DFT results

[PBEsol ΔSCF on r2SCAN geometries] cubic diamond (C), substitutional Mg next to substitutional N, charge -1, atom: Mg with 1 N at 1.81 Å and 13 C at 1.83 to 2.58 Å, part of the defect (remark: such values missed their lab check, which had only other elements; one k-point can split like atoms by about 0.3 eV; the frozen core may make Mg's shifts 10 to 20% too large): ΔE_B(Mg 2p) relative to Mg_C (q = -2) = 1.56 eV
[r2SCAN ΔSCF] MgO, B on the Mg site next to an O monovacancy, charge +1, atom: Mg with 5 O at 2.01 to 2.15 Å and 1 B at 2.37 Å, 2.2 Å from the defect (remark: such values missed their lab check, which had only other elements; the frozen core may make Mg's shifts 10 to 20% too large): Mg 2p core-electron binding energy shift (ΔCEBE) relative to the pristine lattice = 0.51 eV, initial-state contribution to the Mg 2p core-level shift relative to the perfect crystal = 0.72 eV, final-state contribution to the Mg 2p core-level shift relative to the perfect crystal = -0.21 eV
[r2SCAN ΔSCF] monoclinic HfO2 in P21/c, Mg on the Hf site next to S on the O site, charge -2, on the O site with 3 Hf at 2.04 to 2.14 Å, atom: Mg with 5 O at 1.96 to 2.40 Å and 1 S at 2.32 Å, part of the defect (remark: such values missed their lab check, which had only other elements; the frozen core may make Mg's shifts 10 to 20% too large): ΔE_B(Mg 2p) relative to Mg_Hf (q = -2) = -0.54 eV, initial-state contribution to the Mg 2p core-level shift relative to substitutional Mg on the Hf site in charge state -2 = -0.27 eV, Mg 2p XPS shift due to final-state effects (referenced to magnesium substituting for hafnium in the -2 charge state) = -0.27 eV
[r2SCAN ΔSCF] monoclinic ZrO2 in P21/c, Mg on Zr's site next to Ti on Zr's site, charge -2, atom: Mg with 7 O at 2.08 to 2.53 Å, part of the defect (remark: such values missed their lab check, which had only other elements; the frozen core may make Mg's shifts 10 to 20% too large): ΔE_B(Mg 2p) relative to Mg_Zr (q = -2) = 0.16 eV, initial-state contribution to the Mg 2p core-level shift relative to substitutional Mg on the Zr site in charge state -2 = 0.16 eV, Mg 2p XPS shift due to final-state effects (referenced to magnesium substituting for zirconium in the -2 charge state) = 0.00 eV
[r2SCAN ΔSCF] HfZrO4 in Pc, Mg on Hf's site next to Sr on Hf's site, polar orthorhombic phase, Hf and Zr in alternate (001) planes, charge 0, atom: Mg with 7 O at 1.99 to 2.49 Å, part of the defect (remark: such values missed their lab check, which had only other elements; the frozen core may make Mg's shifts 10 to 20% too large): ΔE_B(Mg 2p) relative to Mg_Hf (q = -2) = 0.19 eV, initial-state contribution to the Mg 2p core-level shift relative to substitutional Mg on the Hf site in charge state -2 = 0.24 eV, Mg 2p XPS shift due to final-state effects (referenced to magnesium substituting for hafnium in the -2 charge state) = -0.05 eV
[r2SCAN ΔSCF] AlN, Mg on the Al site next to Sc on the Al site, charge -1, atom: Mg with 4 N at 2.01 to 2.04 Å, part of the defect (remark: such values missed their lab check, which had only other elements; the frozen core may make Mg's shifts 10 to 20% too large): ΔE_B(Mg 2p) relative to Mg_Al (q = -1) = 0.02 eV, initial-state contribution to the Mg 2p core-level shift relative to substitutional Mg on the Al site in charge state -1 = 0.05 eV, Mg 2p XPS shift due to final-state effects (referenced to magnesium substituting for aluminum in the -1 charge state) = -0.03 eV
[PBEsol ΔSCF on r2SCAN geometries] β-Ga2O3, Mg on the Ga site next to N on the O site, charge 0, on the O site with 3 Ga at 1.84 to 1.94 Å and the Ga site with 6 O at 1.94 to 2.07 Å, atom: Mg with 5 O at 2.00 to 2.13 Å and 1 N at 2.12 Å, part of the defect (remark: such values missed their lab check, which had only other elements; the frozen core may make Mg's shifts 10 to 20% too large): ΔE_B(Mg 2p) relative to Mg_Ga (q = -1) = 0.22 eV
[PBEsol ΔSCF on r2SCAN geometries] GaN, Ge on the Ga site next to Mg on the Ga site, charge 0, atom: Mg with 4 N at 2.02 to 2.07 Å, part of the defect (remark: such values missed their lab check, which had only other elements; the frozen core may make Mg's shifts 10 to 20% too large): ΔE_B(Mg 2p) relative to Mg_Ga (q = -1) = 0.50 eV
[r2SCAN ΔSCF] 4H-SiC, B on the C site next to Mg on the Si site, 4H polytype, charge -1, on the C site with 4 Si at 1.89 Å and the Si site with 4 C at 1.89 to 1.90 Å, atom: Mg with 3 C at 2.05 to 2.06 Å and 1 B at 2.31 Å, part of the defect (remark: such values missed their lab check, which had only other elements; the frozen core may make Mg's shifts 10 to 20% too large): ΔE_B(Mg 2p) relative to Mg_Si (q = -2) = 1.17 eV, initial-state contribution to the Mg 2p core-level shift relative to substitutional Mg on the Si site in charge state -2 = 1.22 eV, Mg 2p XPS shift due to final-state effects (referenced to magnesium substituting for silicon in the -2 charge state) = -0.05 eV